Simulation summary

According to rev-vdW-DF2, WOBr4 in I4 (-2.25% (001) biaxial strain, out-of-plane dimension fixed) has an average electron effective mass of 0.78 m₀.

According to OFR2, Fe7Cu in Fm-3m has an average DOS within approximately ±0.2 eV of the Fermi level of 0.924 states/eV per atom, a spin polarisation of the electronic states near the Fermi level of -65.70 % and a largest single-site spin moment (m_max) of 2.612 μ_B.

At the HSE06+D3 level, C6H14N4O6 in P21/c (remark: doubtful) shows an average electron effective mass of 8.39 m₀.

At the DFT-r2SCAN level, SnGe2Si3N8 in Pm shows a mean atomic volume of 12 Å^3/atom.

According to DFT-r2SCAN, the potassium aluminum gallium sulfide K2AlGaS4 in C2 (cell parameters taken from Rb2AlGaS4) (remark: doubtful: this method may have relaxed the cell to another structure than the given one) has a direction-averaged hole mass mh (harmonic mean) of 2.628 m₀.

According to PET-OMAD-S (machine-learned potential), MgCd5Se4Te2 in P3m1 (-0.8% [11-20] uniaxial strain) has a mean atomic volume of 30 Å^3/atom.

At the SCAN+rVV10 level, intermetallic Co5AgAl6 in Cmmm shows an average DOS within approximately ±0.4 eV of the Fermi level of 0.335 states/eV per atom, a spin polarisation of the electronic states near the Fermi level of 21.98 % and a largest single-site spin moment (m_max) of 0.960 μ_B.

At the DFT-r2SCAN level, a 2D sheet of WSSe shows a mean distance to the closest neighbouring atom of 2.455 Å, a thickness between the outermost atoms of 3.223 Å, an a of 3.248 Å and a ⟨d⟩ from the W site to its 6 NNs of 2.473 Å.